DFT results

Compound & Space group & System & Theory & Remark & Result \\
\hline
orthorhombic Ni7PtCoFe3 & #47 & - & DFT-PBEsol & - & density of states within about 0.4 eV of the Fermi level 0.850 states/eV per atom; spin polarisation near the Fermi level -55.32 %; shear modulus (Hill average) 113.1 GPa; Young's modulus (Hill average) 290.9 GPa; largest spin moment on one atom 2.891 μB; Poisson's ratio (Hill average) 0.286 \\
monoclinic Ag2P2Se7 & #12 & - & DFT-HSE06 & - & density of states within about 0.4 eV of the Fermi level 0.520 states/eV per atom \\
Ti2ZrMoS8 & P2/m & - & DFT (LDA) & - & density of states within about 0.4 eV of the Fermi level 0.453 states/eV per atom; largest spin moment on one atom 0.000 μB \\
Ti5SSe9 & P3m1 & - & r2SCAN+D3(BJ) & - & density of states within about 0.4 eV of the Fermi level 0.305 states/eV per atom; shear modulus (Hill average) 26.13 GPa; Young's modulus (Hill average) 63.46 GPa; elastic constant C11 123.3 GPa; elastic constant C12 27.50 GPa; elastic constant C13 12.52 GPa \\
Mn2Pd4InSn & R-3m & spins ferromagnetic & BEEF-vdW & - & density of states within about 0.4 eV of the Fermi level 0.488 states/eV per atom; spin polarisation near the Fermi level -21.79 %; largest spin moment on one atom 4.033 μB \\
orthorhombic Pd4Co2Fe2As3P & #42 & [010], [001] shear strain component = +3.6% & DFT-PBEsol & - & density of states within about 0.4 eV of the Fermi level 0.840 states/eV per atom; energy relative to the unstrained cell 1.561 meV/atom; shear stress 1.096 GPa \\
triclinic SnTa2S6 & #2 & - & r2SCAN+D3(BJ) & - & density of states within about 0.4 eV of the Fermi level 0.307 states/eV per atom; energy relative to the C2/m order 21.84 meV/atom \\
MgRuPtIn & P4/mmm & - & r2SCAN-L & - & density of states within about 0.4 eV of the Fermi level 0.724 states/eV per atom \\
monoclinic Ta2VTiHfC5 & #6 & (001) in-plane biaxial strain of +1.6% & TM & - & density of states within about 0.4 eV of the Fermi level 0.329 states/eV per atom \\
C26H12Br4FeO2S12 & C2/c & -1% biaxial strain in the (001) plane & DFT (LDA) & - & density of states within about 0.4 eV of the Fermi level 0.107 states/eV per atom; spin polarisation near the Fermi level -36.87 %; largest spin moment on one atom 3.572 μB \\
rhombohedral Cu7W6 & #166 & ε_[1-100] = +2%, uniaxial & DFT-r2SCAN & - & density of states within about 0.4 eV of the Fermi level 0.647 states/eV per atom; energy relative to the unstrained cell 2.522 meV/atom; uniaxial stress, positive in tension 3.700 GPa \\
Ta4CoCu3Al4 & Amm2 & - & DFT-r2SCAN & - & density of states within about 0.4 eV of the Fermi level 0.682 states/eV per atom \\
tetragonal Bi3Ba6N2 & #139 & ε_[110] = +1%, uniaxial & HISS & doubtful: it relaxed to a cell whose proportions differ from the given one's by over 8% & density of states within about 0.4 eV of the Fermi level 0.470 states/eV per atom; energy relative to the unstrained cell 0.466 meV/atom; uniaxial stress, positive in tension 0.454 GPa \\
orthorhombic Pd2V2GeSi & #26 & - & HSEsol & - & density of states within about 0.4 eV of the Fermi level 0.404 states/eV per atom; spin polarisation near the Fermi level -7.23 %; largest spin moment on one atom 2.068 μB \\
TiCoSi & Pnma & at 8 GPa & MS2 & - & density of states within about 0.4 eV of the Fermi level 0.687 states/eV per atom \\
monoclinic In6Sn3Te11Se & #8 & - & DFT (LDA) & - & density of states within about 0.4 eV of the Fermi level 0.301 states/eV per atom \\